Relaxed structures from a DFT study of interstitial O near the interface of amorphous HfO2 on amorphous InGaZnO4

They can include metastable forms and reference structures, such as a clean host or a free molecule. Learned potentials proposed many of the starting structures, and made any amorphous part.

A periodic cell (Ga20Hf40In20O161Zn20), relaxed in r2SCAN:
261
Lattice="11 0 0 0 11 0 0 0 26.3517" pbc="T T T"
O 7.882 1.069 0.053
O 6.057 8.415 0.115
In 1.73 9.322 0.233
O 4.385 5.72 0.432
O 5.193 0.101 0.452
Ga 0.867 4.368 0.702
O 3.444 8.277 0.668
In 9.544 2.183 0.885
O 10.363 5.605 0.861
Zn 5.237 2.046 0.967
O 0.216 7.966 1.126
O 7.641 9.803 1.53
Zn 6.968 7.514 1.611
O 7.175 5.444 1.692
In 4.846 9.583 1.812
O 0.747 10.308 1.844
In 1.873 1.074 1.859
In 9.701 9.558 1.859
O 0.731 2.867 1.959
O 1.838 5.396 1.978
Zn 7.271 0.622 2.055
O 3.638 2.206 2.127
Ga 8.996 5.538 2.216
In 3.65 6.606 2.207
O 8.78 7.473 2.301
O 6.592 2.432 2.353
Ga 0.67 6.802 2.499
O 9.214 3.691 2.628
O 9.246 0.904 2.659
O 5.35 7.769 2.803
O 3.213 10.518 2.783
Zn 2.937 3.797 2.896
Zn 6.191 4.223 2.908
O 2.008 7.863 3.137
O 5.847 10.877 3.378
O 4.502 4.896 3.46
Zn 4.276 1.025 3.64
O 10.457 5.956 3.636
Ga 1.67 9.663 3.557
Zn 8.159 2.455 3.832
In 0.077 3.856 3.776
O 10.317 9.303 3.924
O 1.196 0.684 4.04
O 7.651 6.006 4.549
In 9.116 7.616 4.528
In 10.179 0.37 4.593
O 1.957 4.025 4.572
In 5.763 7.192 4.782
Ga 6.825 10.379 4.824
O 6.8 3.266 5.012
O 3.642 6.799 4.98
O 7.287 8.658 4.965
O 8.164 0.663 5.231
O 10.181 2.656 5.198
O 3.76 1.935 5.263
O 2.195 9.556 5.384
In 3.639 4.766 5.551
Ga 7.263 4.803 5.885
In 2.008 0.772 5.976
Zn 5.441 2.152 6.046
Ga 2.994 8.062 6.112
O 5.945 0.073 6.304
O 5.622 5.555 6.327
O 9.902 7.539 6.495
O -0.001 10.749 6.479
O 4.818 8.426 6.657
Zn 0.385 8.828 6.842
Ga 10.606 3.089 6.946
Ga 7.726 0.953 7.075
O 0.06 4.797 7.447
O 8.33 4.875 7.394
O 1.81 7.453 7.375
Ga 4.88 10.088 7.464
O 3.34 0.402 7.626
O 0.97 1.956 7.585
O 3.258 4.46 7.59
Ga 9.731 6.107 7.585
O 6.453 2.221 7.691
Zn 5.536 6.916 7.729
O 9.179 2.157 7.753
O 2.96 9.968 7.913
Zn 1.751 5.625 8.08
O 8.447 10.581 8.072
In 10.398 0.405 8.426
O 7.177 7.245 8.691
In 7.791 3.419 8.916
O 0.431 9.507 8.864
O 5.718 10.357 9.041
Zn 2.11 2.102 9.1
Ga 4.233 4.451 9.232
In 7.51 9.176 9.248
O 4.52 6.348 9.267
Zn 5.497 1.319 9.428
O 10.166 6.668 9.355
O 3.963 2.616 9.553
Ga 2.177 9.655 9.669
O 6.113 4.417 10.004
O 2.342 5.407 10.138
Ga 10.72 8.322 10.082
O 3.713 8.762 10.161
O 2.158 0.339 10.327
O 7.173 1.889 10.265
O 10.075 0.949 10.405
O 8.994 3.927 10.586
In 6.342 6.543 10.556
Ga 3.221 7.021 10.597
O 9.163 9.089 10.657
Ga 9.604 5.64 10.794
O 1.405 2.668 10.906
O 1.371 8.105 10.949
O 6.494 8.725 11.124
Ga 4.937 9.785 11.186
O 5.076 0.613 11.329
In 8.307 0.571 11.353
Zn 0.63 0.675 11.555
In 3.401 1.774 11.574
Ga 1.698 4.332 11.616
O 8.169 6.395 11.643
Zn 6.725 3.259 11.685
O 10.993 5.156 11.887
O 4.596 6.669 11.917
O 3.515 3.868 12.092
In 9.792 3.19 12.449
In 8.514 8.426 12.587
O 0.27 9.992 12.565
O 7.913 2.118 12.878
Ga 4.475 5.141 12.898
Ga 1.035 8.37 12.944
O 4.238 9.379 12.861
O 8.032 10.48 13.057
O 10.79 1.581 13.213
O 6.192 4.447 13.15
O 10.385 7.475 13.278
O 2.668 1.007 13.357
O 1.998 6.741 13.371
Zn 5.505 8.181 13.536
O 1.236 3.931 13.572
Zn 7.742 5.731 13.691
O 7.203 7.56 13.888
O 9.398 4.585 13.97
Zn 10.29 10.732 13.976
Hf 0.226 5.72 14.081
Zn 3.284 10.322 14.192
Hf 1.452 2.139 14.465
Hf 7.423 0.952 14.635
O 4.247 5.502 14.706
O 1.825 8.865 14.734
O 5.662 2.247 15.088
Hf 2.97 7.149 15.234
Hf 5.658 4.224 15.417
O 4.705 8.188 15.364
O 8.984 10.881 15.4
O 0.686 0.325 15.525
O 8.452 2.356 15.705
O 7.343 5.171 15.653
O 6.094 10.82 15.736
O 1.638 5.68 15.777
O 2.898 2.628 15.851
O 0.115 2.805 15.924
O 10.199 6.019 15.87
O 3.354 10.721 16.088
Hf 9.191 4.274 16.182
Hf 4.529 1.256 16.54
Hf 10.019 1.17 16.576
Hf 1.302 9.738 16.723
Hf 5.839 9.039 16.795
O 7.516 8.049 16.934
O 2.393 7.851 17.119
O 10.794 8.262 17.125
O 5.383 4.288 17.35
Hf 0.594 6.415 17.417
Hf 1.767 3.351 17.48
O 10.884 4.35 17.635
O 10.478 10.61 17.826
O 8.311 4.636 17.948
O 5.093 7.413 17.941
O 5.858 1.476 18.043
Hf 9.04 8.762 18.143
Hf 6.744 6.115 18.166
O 9.332 1.998 18.294
O 3.47 2.277 18.269
O 2.241 10.261 18.361
O 2.11 5.156 18.529
O 5.097 9.935 18.531
O 1.022 1.976 18.645
O 7.956 10.41 18.564
Hf 3.542 8.505 19.016
Hf 5.215 3.218 19.16
O 8.114 7.196 19.206
Hf 9.826 3.803 19.296
O 10.59 6.139 19.304
Hf 9.665 0.44 19.64
Hf 2.557 0.844 19.686
O 5.842 5.296 19.712
O 1.668 7.783 19.687
Hf 6.312 0.258 19.756
O 9.98 8.931 19.977
O 6.845 2.511 20.164
O 4.56 1.28 20.375
Hf 1.389 5.779 20.358
O 8.631 4.796 20.53
O 0.505 0.18 20.609
O 2.995 9.935 20.619
O 0.432 4.043 20.701
O 4.262 7.606 20.662
O 9.683 2.226 20.757
O 4.153 3.837 20.785
O 8.113 0.18 20.927
Hf 9.265 6.707 20.91
Hf 0.793 9.133 21.041
O 2.267 2.002 21.379
O 5.987 9.931 21.446
Hf 4.677 5.726 21.591
Hf 7.543 3.55 21.733
O 0.169 7.029 21.744
Hf 0.377 2.254 21.865
O 7.909 7.839 21.859
O 2.55 5.936 21.977
Hf 4.124 2.342 22.318
O 6.518 5.209 22.285
Hf 4.184 9.229 22.255
Hf 7.902 9.788 22.399
O 2.081 8.694 22.603
O 10.078 9.556 22.57
O 4.027 0.233 22.835
O 6.16 2.429 22.865
O 8.964 5.653 22.852
O 5.093 7.391 23.087
O 4.154 4.299 23.206
O 8.712 2.907 23.26
O 0.602 0.829 23.442
Hf 1.536 6.964 23.445
O 0.408 3.416 23.504
Hf 7.253 6.732 23.555
O 8.52 0.122 24.013
O 7.252 8.77 24.118
O 3.261 2.132 24.291
Hf 9.686 4.438 24.347
Hf 10.402 10.427 24.373
O 3.97 9.273 24.504
O 6.124 0.317 24.555
Hf 7.306 2.009 24.575
O 0.1 6.031 24.597
O 2.96 6.347 24.695
Hf 4.125 0.249 24.861
O 5.898 5.85 24.884
O 0.615 8.637 24.885
Hf 1.198 2.081 24.986
Hf 3.999 4.361 25.172
O 8.492 6.358 25.25
Hf 4.588 7.427 25.315
O 8.235 3.62 25.614
O 5.574 3.077 25.703
Hf 7.272 10.037 25.787
O 10.798 0.822 25.919
O 10.743 3.357 25.903
Hf 10.157 7.282 25.865
O 9.304 9.261 25.904
O 2.252 3.71 25.995
O 2.376 0.388 26.091
Zn 6.85 4.842 26.246

A periodic cell (Ga20Hf40In20O161Zn20), relaxed in r2SCAN:
261
Lattice="11 0 0 0 11 0 0 0 26.3517" pbc="T T T"
O 7.883 1.069 0.052
O 6.058 8.415 0.115
In 1.731 9.322 0.232
O 4.385 5.721 0.431
O 5.194 0.102 0.452
Ga 0.868 4.369 0.702
O 3.444 8.278 0.667
In 9.544 2.183 0.884
O 10.364 5.606 0.86
Zn 5.238 2.047 0.967
O 0.217 7.966 1.125
O 7.641 9.803 1.529
Zn 6.969 7.513 1.611
O 7.175 5.444 1.692
In 4.848 9.584 1.811
O 0.748 10.308 1.844
In 1.874 1.075 1.858
In 9.702 9.559 1.859
O 0.732 2.868 1.959
O 1.839 5.396 1.978
Zn 7.272 0.622 2.055
O 3.639 2.207 2.127
Ga 8.997 5.539 2.215
In 3.651 6.607 2.206
O 8.781 7.473 2.3
O 6.594 2.433 2.352
Ga 0.671 6.803 2.499
O 9.215 3.692 2.628
O 9.247 0.905 2.659
O 5.351 7.77 2.802
O 3.214 10.519 2.782
Zn 2.938 3.797 2.896
Zn 6.192 4.223 2.909
O 2.009 7.864 3.136
O 5.847 10.878 3.377
O 4.503 4.897 3.46
Zn 4.277 1.026 3.64
O 10.458 5.957 3.635
Ga 1.672 9.664 3.556
Zn 8.161 2.456 3.832
In 0.077 3.856 3.776
O 10.316 9.304 3.923
O 1.196 0.684 4.039
O 7.652 6.007 4.549
In 9.117 7.616 4.527
In 10.18 0.371 4.592
O 1.957 4.026 4.571
In 5.763 7.193 4.782
Ga 6.827 10.38 4.823
O 6.8 3.267 5.011
O 3.643 6.8 4.98
O 7.288 8.658 4.965
O 8.165 0.664 5.23
O 10.181 2.656 5.198
O 3.761 1.935 5.263
O 2.197 9.557 5.383
In 3.639 4.767 5.551
Ga 7.263 4.803 5.885
In 2.009 0.772 5.975
Zn 5.442 2.152 6.046
Ga 2.995 8.063 6.111
O 5.946 0.074 6.303
O 5.623 5.556 6.326
O 9.902 7.54 6.494
O 0 10.75 6.478
O 4.818 8.427 6.656
Zn 0.385 8.828 6.843
Ga 10.606 3.09 6.946
Ga 7.726 0.954 7.075
O 0.06 4.798 7.446
O 8.33 4.876 7.394
O 1.81 7.455 7.375
Ga 4.881 10.089 7.463
O 3.343 0.403 7.625
O 0.97 1.957 7.584
O 3.258 4.462 7.59
Ga 9.73 6.108 7.585
O 6.453 2.221 7.691
Zn 5.536 6.917 7.729
O 9.179 2.158 7.752
O 2.96 9.969 7.912
Zn 1.751 5.626 8.078
O 8.447 10.581 8.071
In 10.398 0.405 8.425
O 7.178 7.246 8.69
In 7.79 3.42 8.916
O 0.431 9.508 8.864
O 5.719 10.358 9.041
Zn 2.109 2.104 9.1
Ga 4.23 4.454 9.233
In 7.51 9.177 9.248
O 4.52 6.351 9.267
Zn 5.496 1.32 9.427
O 10.167 6.669 9.355
O 3.962 2.618 9.554
Ga 2.177 9.657 9.668
O 6.112 4.418 10.005
O 2.344 5.406 10.138
Ga 10.721 8.323 10.082
O 3.713 8.764 10.161
O 2.158 0.341 10.326
O 7.172 1.891 10.265
O 10.075 0.95 10.404
O 8.994 3.927 10.585
In 6.341 6.544 10.556
Ga 3.22 7.023 10.597
O 9.164 9.088 10.657
Ga 9.604 5.641 10.794
O 1.405 2.669 10.906
O 1.372 8.104 10.949
O 6.495 8.726 11.123
Ga 4.937 9.786 11.186
O 5.076 0.614 11.328
In 8.307 0.572 11.352
Zn 0.629 0.675 11.554
In 3.4 1.775 11.574
Ga 1.698 4.333 11.616
O 8.169 6.396 11.643
Zn 6.723 3.259 11.685
O 10.993 5.157 11.886
O 4.595 6.67 11.917
O 3.515 3.868 12.093
In 9.791 3.19 12.449
In 8.514 8.427 12.586
O 0.27 9.992 12.564
O 7.912 2.118 12.878
Ga 4.475 5.142 12.898
Ga 1.035 8.37 12.944
O 4.239 9.38 12.861
O 6.192 4.448 13.15
O 8.032 10.481 13.056
O 10.789 1.581 13.213
O 10.384 7.476 13.278
O 2.667 1.008 13.356
O 1.998 6.741 13.37
Zn 5.505 8.182 13.537
O 1.235 3.931 13.572
Zn 7.742 5.731 13.691
O 7.203 7.561 13.888
O 9.398 4.586 13.969
Zn 10.289 10.733 13.975
Hf 0.226 5.72 14.081
Zn 3.284 10.323 14.191
Hf 1.451 2.139 14.465
Hf 7.423 0.952 14.635
O 4.247 5.502 14.707
O 1.825 8.866 14.734
O 5.661 2.248 15.088
Hf 2.97 7.149 15.234
Hf 5.658 4.225 15.417
O 4.705 8.189 15.364
O 8.983 10.881 15.399
O 0.685 0.326 15.524
O 8.452 2.357 15.704
O 7.343 5.171 15.653
O 6.093 10.82 15.736
O 1.638 5.68 15.777
O 2.898 2.628 15.851
O 0.114 2.805 15.923
O 10.199 6.019 15.87
O 3.353 10.722 16.088
Hf 9.192 4.274 16.182
Hf 4.529 1.256 16.54
Hf 10.018 1.17 16.575
Hf 1.303 9.739 16.723
Hf 5.84 9.039 16.795
O 7.516 8.048 16.934
O 2.393 7.851 17.119
O 10.794 8.262 17.124
O 5.384 4.289 17.35
Hf 0.594 6.415 17.417
Hf 1.767 3.351 17.48
O 10.884 4.351 17.635
O 10.479 10.61 17.824
O 8.312 4.636 17.948
O 5.093 7.414 17.941
O 5.858 1.477 18.042
Hf 9.04 8.762 18.142
Hf 6.745 6.116 18.166
O 9.332 1.997 18.293
O 3.47 2.277 18.269
O 2.241 10.262 18.361
O 2.11 5.156 18.529
O 5.097 9.936 18.53
O 1.022 1.977 18.646
O 7.956 10.41 18.562
Hf 3.542 8.505 19.016
Hf 5.216 3.219 19.16
O 8.115 7.196 19.206
Hf 9.826 3.801 19.295
O 10.59 6.141 19.304
Hf 9.667 0.438 19.64
Hf 2.558 0.844 19.686
O 5.842 5.297 19.712
O 1.668 7.784 19.687
Hf 6.313 0.259 19.756
O 9.981 8.937 19.975
O 6.846 2.511 20.164
O 4.56 1.281 20.375
Hf 1.389 5.78 20.358
O 8.632 4.795 20.529
O 0.507 0.181 20.609
O 2.996 9.935 20.618
O 0.431 4.043 20.701
O 4.263 7.606 20.662
O 9.684 2.225 20.757
O 4.154 3.838 20.785
O 8.114 0.18 20.926
Hf 9.265 6.705 20.91
Hf 0.794 9.133 21.041
O 2.268 2.004 21.378
O 5.988 9.931 21.445
Hf 4.677 5.726 21.59
Hf 7.543 3.55 21.733
O 0.169 7.03 21.743
Hf 0.378 2.254 21.864
O 7.911 7.839 21.859
O 2.55 5.936 21.976
Hf 4.125 2.343 22.317
O 6.518 5.209 22.285
Hf 4.185 9.229 22.254
Hf 7.903 9.788 22.398
O 2.082 8.694 22.603
O 10.079 9.557 22.57
O 4.027 0.233 22.834
O 6.161 2.43 22.865
O 8.965 5.652 22.851
O 5.094 7.391 23.086
O 4.154 4.3 23.205
O 8.712 2.908 23.26
O 0.602 0.829 23.442
Hf 1.536 6.964 23.444
O 0.409 3.416 23.503
Hf 7.254 6.732 23.555
O 8.52 0.122 24.012
O 7.253 8.77 24.117
O 3.262 2.133 24.291
Hf 9.687 4.438 24.347
Hf 10.403 10.428 24.372
O 3.971 9.273 24.504
O 6.125 0.317 24.554
Hf 7.306 2.009 24.575
O 0.101 6.031 24.596
O 2.961 6.348 24.695
Hf 4.126 0.249 24.86
O 5.898 5.85 24.883
O 0.615 8.637 24.885
Hf 1.199 2.081 24.985
Hf 4 4.362 25.171
O 8.493 6.358 25.249
Hf 4.589 7.427 25.315
O 8.237 3.62 25.615
O 5.576 3.077 25.703
Hf 7.272 10.037 25.787
O 10.799 0.823 25.918
O 10.744 3.357 25.903
Hf 10.158 7.283 25.864
O 9.305 9.261 25.904
O 2.253 3.711 25.995
O 2.377 0.389 26.091
Zn 6.851 4.843 26.245

A periodic cell (Ga20Hf40In20O161Zn20), relaxed in r2SCAN:
261
Lattice="11 0 0 0 11 0 0 0 26.3517" pbc="T T T"
O 7.864 1.09 0.061
O 6.054 8.424 0.066
In 1.704 9.347 0.213
O 5.18 0.111 0.445
O 4.376 5.76 0.419
O 3.437 8.33 0.65
Ga 0.839 4.382 0.662
In 9.558 2.164 0.9
O 10.337 5.621 0.899
Zn 5.233 2.035 0.979
O 0.187 7.997 1.09
O 7.607 9.803 1.518
Zn 7.013 7.604 1.581
O 7.2 5.504 1.657
In 4.825 9.636 1.826
O 0.745 10.324 1.829
In 1.881 1.063 1.926
O 0.713 2.865 1.938
O 1.838 5.434 1.877
In 9.691 9.611 1.857
Zn 7.287 0.641 2.063
O 3.66 2.168 2.18
In 3.622 6.704 2.166
Ga 8.981 5.547 2.288
O 8.804 7.509 2.327
O 6.59 2.465 2.385
Ga 0.625 6.787 2.429
O 9.281 0.817 2.598
O 9.167 3.672 2.706
Zn 2.912 3.838 2.69
Zn 6.139 4.285 2.727
O 5.386 7.819 2.745
O 3.192 10.477 2.869
O 1.941 7.866 3.086
O 4.476 4.953 3.304
O 5.843 10.928 3.383
O 10.47 5.949 3.637
Ga 1.569 9.642 3.579
Zn 4.227 0.999 3.756
In 0.076 3.844 3.776
Zn 7.985 2.553 3.921
O 10.369 9.338 3.929
O 1.206 0.647 4.093
O 2.007 4.045 4.404
O 7.709 6.044 4.525
In 9.162 7.655 4.525
In 10.172 0.441 4.589
In 5.838 7.335 4.723
O 3.685 6.992 4.806
Ga 6.824 10.477 4.838
O 7.349 8.761 4.958
O 8.147 0.793 5.198
O 10.262 2.648 5.236
O 6.663 3.328 5.163
In 3.633 4.977 5.275
O 3.726 1.679 5.457
O 2.015 9.446 5.452
Ga 7.218 4.901 5.892
In 1.999 0.631 6.105
Ga 3.01 8.053 6.11
O 5.599 5.781 6.186
Zn 5.212 2.427 6.35
O 5.999 0.1 6.369
O 9.929 7.534 6.492
O 10.935 10.77 6.495
O 4.756 8.497 6.718
Zn 0.399 8.819 6.767
Ga 10.664 3.056 6.983
Ga 7.683 1.001 7.074
O 2.968 4.399 7.169
O 8.286 4.931 7.416
O 1.867 7.416 7.391
O 0.071 4.782 7.452
Ga 4.875 10.171 7.479
O 4.32 3.939 7.594
Ga 9.742 6.101 7.586
O 1.004 1.911 7.68
Zn 5.494 6.953 7.737
O 3.127 10.713 7.731
O 6.464 2.223 7.821
O 9.192 2.177 7.764
O 8.428 10.61 8.059
Zn 1.714 5.644 8.174
In 10.37 0.388 8.439
O 7.147 7.272 8.688
O 0.597 9.524 8.83
In 7.842 3.436 8.953
O 5.719 10.379 9.084
In 7.551 9.189 9.249
Zn 2.018 2.168 9.26
O 4.501 6.311 9.252
O 10.27 6.67 9.327
Ga 2.386 9.946 9.267
Zn 5.539 1.338 9.523
Ga 4.355 4.401 9.466
O 3.924 2.575 9.723
O 3.659 8.828 9.98
O 6.174 4.441 10.142
O 2.397 5.304 10.07
Ga 10.897 8.329 10.072
O 7.213 1.935 10.337
O 2.193 0.382 10.359
O 10.106 0.894 10.421
Ga 3.159 7.072 10.524
O 9.107 3.935 10.568
In 6.357 6.587 10.57
O 9.267 9.024 10.595
Ga 9.676 5.667 10.781
O 1.32 2.68 11.021
O 1.4 7.856 11.057
O 6.503 8.739 11.104
Ga 4.918 9.782 11.108
O 5.119 0.597 11.396
In 8.333 0.595 11.389
Zn 0.651 0.556 11.58
Ga 1.721 4.349 11.649
O 8.218 6.398 11.614
In 3.43 1.754 11.667
Zn 6.793 3.282 11.776
O 0.045 5.198 11.909
O 4.547 6.691 11.852
O 3.522 3.899 12.125
In 9.919 3.183 12.429
In 8.601 8.402 12.552
O 0.272 9.895 12.569
O 4.202 9.332 12.777
O 7.97 2.124 12.92
Ga 4.473 5.206 12.907
Ga 1.073 8.282 12.959
O 8.11 10.451 13.056
O 10.789 1.501 13.216
O 6.193 4.497 13.176
O 2.673 0.954 13.394
O 2.033 6.658 13.449
O 10.404 7.439 13.358
Zn 5.532 8.227 13.496
O 1.194 3.872 13.595
Zn 7.789 5.744 13.706
O 7.221 7.571 13.825
O 9.412 4.556 13.97
Zn 10.268 10.668 13.97
Hf 0.24 5.684 14.129
Zn 3.308 10.246 14.184
Hf 1.43 2.078 14.484
Hf 7.437 0.946 14.644
O 4.266 5.495 14.73
O 1.847 8.82 14.744
O 5.663 2.238 15.068
Hf 2.992 7.108 15.279
O 4.71 8.198 15.32
Hf 5.686 4.215 15.404
O 8.976 10.858 15.418
O 0.674 0.289 15.531
O 8.435 2.336 15.737
O 7.362 5.177 15.666
O 6.089 10.81 15.716
O 2.884 2.598 15.846
O 1.652 5.624 15.835
O 0.098 2.779 15.932
O 10.202 5.993 15.9
O 3.364 10.694 16.077
Hf 9.195 4.247 16.198
Hf 4.519 1.246 16.518
Hf 10.012 1.143 16.59
Hf 1.303 9.709 16.72
Hf 5.832 9.03 16.779
O 7.512 8.046 16.914
O 2.396 7.832 17.14
O 10.796 8.244 17.124
O 5.388 4.276 17.337
Hf 0.591 6.396 17.445
Hf 1.766 3.347 17.473
O 10.881 4.326 17.652
O 10.474 10.586 17.836
O 5.084 7.393 17.907
O 5.843 1.462 18.025
O 8.308 4.609 17.961
Hf 6.74 6.095 18.148
Hf 9.033 8.751 18.13
O 9.328 1.979 18.303
O 3.464 2.275 18.259
O 2.24 10.249 18.351
O 5.095 9.913 18.523
O 1.021 1.96 18.632
O 2.108 5.138 18.554
O 7.949 10.397 18.557
Hf 3.538 8.49 19.008
Hf 5.203 3.21 19.146
O 8.11 7.178 19.185
Hf 9.82 3.786 19.31
O 10.583 6.119 19.314
Hf 9.656 0.423 19.643
Hf 6.299 0.247 19.74
Hf 2.549 0.836 19.671
O 5.839 5.282 19.698
O 1.657 7.768 19.683
O 9.967 8.906 19.975
O 6.834 2.502 20.146
O 4.55 1.275 20.361
Hf 1.381 5.763 20.374
O 0.501 0.164 20.604
O 8.636 4.789 20.552
O 4.256 7.588 20.649
O 2.988 9.922 20.607
O 0.426 4.028 20.714
O 9.685 2.205 20.759
O 4.146 3.835 20.779
O 8.093 0.183 20.915
Hf 9.254 6.714 20.904
Hf 0.788 9.119 21.029
O 2.259 1.993 21.364
O 5.971 9.928 21.429
Hf 4.662 5.72 21.585
Hf 7.509 3.544 21.716
O 0.157 7.026 21.746
O 7.881 7.843 21.835
Hf 0.373 2.235 21.865
O 2.54 5.937 21.987
Hf 4.171 9.233 22.245
Hf 4.107 2.339 22.309
O 6.507 5.214 22.273
Hf 7.888 9.792 22.384
O 2.068 8.692 22.595
O 10.051 9.563 22.556
O 4.022 0.233 22.821
O 6.14 2.431 22.86
O 8.956 5.69 22.867
O 5.083 7.402 23.078
O 8.69 2.913 23.235
O 4.143 4.296 23.207
O 0.601 0.821 23.443
O 0.394 3.406 23.504
Hf 7.232 6.749 23.536
Hf 1.515 6.971 23.452
O 8.499 0.138 24.005
O 7.247 8.783 24.097
O 3.232 2.118 24.267
Hf 9.683 4.424 24.312
Hf 10.378 10.432 24.36
O 3.944 9.283 24.488
O 6.106 0.326 24.551
Hf 7.282 2.024 24.574
O 0.081 6.026 24.614
O 2.942 6.36 24.692
Hf 4.108 0.257 24.851
O 5.868 5.845 24.854
O 0.589 8.64 24.864
Hf 1.196 2.07 24.995
Hf 4.013 4.376 25.175
O 8.444 6.381 25.268
Hf 4.574 7.444 25.302
O 8.223 3.637 25.581
O 5.549 3.059 25.705
Hf 7.254 10.049 25.772
O 10.782 0.817 25.906
O 10.72 3.359 25.899
Hf 10.125 7.295 25.858
O 9.281 9.275 25.893
O 2.256 3.704 25.996
O 2.373 0.409 26.103
Zn 6.943 4.957 26.187
